{"formula": "wurtzite Ga0.75Sc0.25N with Gd on 8.33% of the cation sites", "case": "stress-free, one quasi-random Ga32Sc12Gd4N48 cell", "xc": "r2SCAN+rVV10", "remark": "not checked against measurements", "c-axis longitudinal speed of sound under open-circuit conditions [km s⁻¹]": 6.74}
{"formula": "Si dangling bond (backed by three O) near the interface of nitrided SiO2 on Si0.75Ge0.25(110) strained to Si", "case": "6.1 Å into the amorphous SiO2 from interface 1, total charge 0, reaction: Si• + H2 → Si-H + H", "xc": "r2SCAN+rVV10", "remark": "one path at one site in one model; the same calculation in HSE06 missed its lab check", "initial-state energy on the reaction path, measured from the bare neutral dangling bond and isolated H2 [eV]": -0.11, "transition-state energy, ETS, with the bare neutral dangling bond and H2 in the gas phase as the energy zero [eV]": 0.35, "EFS relative to neutral DB + H2(g) [eV]": 0.28, "reaction energy referenced to isolated reactants, with the products fully separated [eV]": 0.43}